DFT results

formula	system	method	remark	intramolecular Cl–Si bond length of the adsorbed species [Å]
SiCl4 adsorbed on the Cl-precovered (4.8 nm⁻²), Si-terminated (112) surface of tetragonal WSi2	1.24 nm² cell	rev-vdW-DF2	-	2.04
SiCl4 on CoSi2(111) with Si termination and an Cl precoverage of 9.0 per nm²	1.12 nm² cell	rev-vdW-DF2	the surface itself rearranges; may include a further rebuilding of the surface	2.04